Calculated properties

Compound  Symmetry  System  Functional  Electron affinity (EA) [eV]
YAgSe2(11-20) slab  P-3m1, No. 164  thickness t = 8.0 Å  DFT-PBEsol  3.89
BaSiTe3(100) slab  P-1, No. 2  thickness t = 5.6 Å  SCAN+rVV10  3.54